Simulation summary

crystal; symmetry; theory; remark; result
Li2Pd3Zn; P4/mmm; MACE-MPA-0 (machine-learned potential); -; lowest zone-centre optic mode frequency (negative when imaginary) 79.32 1/cm
AuRhS2; R-3m; SCAN; -; computed band gap 1.06 eV
Ca2CdO3; Immm; PBEsol; without LO-TO splitting; highest phonon wavenumber at q = 0 (without LO–TO splitting) 410 1/cm
MgPd2Cu; Fm-3m; PET-OMat-S (machine-learned potential); without LO-TO splitting; highest phonon wavenumber at q = 0 (without LO–TO splitting) 278 1/cm